DFT results

| formula | symmetry | case | functional | remark | result |
|---|---|---|---|---|---|
| TiSnSb | Fddd | r2SCAN-optimized geometry with lattice parameters a < b < c | DFT-PBEsol | - | product ρλ of resistivity and mean free path (constant mean free path, along a) 19.3 ×10⁻¹⁶ Ω m²; product ρλ of resistivity and mean free path (constant mean free path, along b) 17.7 ×10⁻¹⁶ Ω m²; product ρλ of resistivity and mean free path (constant mean free path, along c) 27.6 ×10⁻¹⁶ Ω m²; product ρλ of resistivity and mean free path (constant mean free path, from the conductivity's mean over directions) 20.7 ×10⁻¹⁶ Ω m² |
| YPt₂B | P6₂22 | at the r2SCAN equilibrium geometry | DFT-PBEsol | - | product ρλ of resistivity and mean free path (constant mean free path, along a) 82.0 ×10⁻¹⁶ Ω m²; product ρλ of resistivity and mean free path (constant mean free path, along c) 44.6 ×10⁻¹⁶ Ω m²; product ρλ of resistivity and mean free path (constant mean free path, from the conductivity's mean over directions) 64.1 ×10⁻¹⁶ Ω m² |
| BaZnGe | P63/mmc | r2SCAN structure | DFT-HSE06 | - | product ρλ of resistivity and mean free path (constant mean free path, along a) 79.8 ×10⁻¹⁶ Ω m²; product ρλ of resistivity and mean free path (constant mean free path, along c) 181 ×10⁻¹⁶ Ω m²; product ρλ of resistivity and mean free path (constant mean free path, from the conductivity's mean over directions) 98.2 ×10⁻¹⁶ Ω m² |
| C49 HfSi₂ | - | - | RPBE | not checked against measurements | product ρλ of resistivity and mean free path (constant mean free path, along a) 19.1 ×10⁻¹⁶ Ω m²; product ρλ of resistivity and mean free path (constant mean free path, along b) 39.4 ×10⁻¹⁶ Ω m²; product ρλ of resistivity and mean free path (constant mean free path, along c) 16.1 ×10⁻¹⁶ Ω m²; product ρλ of resistivity and mean free path (constant mean free path, averaged over directions) 21.4 ×10⁻¹⁶ Ω m² |